[HSE06] trigonal HfTiCl₆ [P3̄1c]: calculated minimum direct band gap = 2.04 eV, calculated band gap including spin-orbit coupling = 1.98 eV